First-principles data

Calculations on the band of the C-H stretch of CH bonded to two C and Ru (5 modes per cell) at the reacting site before the step O-H* + O-Ru(C5H5)* → (O)2Ru* + CpH (earlier: RuCp2 binds at O-H and loses Cp as CpH) on amorphous SiO2 with 4.1 OH per nm² (1.5 nm² cell) with rev-vdW-DF2 (remark: not checked against measurements; one small patch, and a learned potential made the glass) yield an I_IR per cell (E ⊥ surface) of 1.1 km/mol.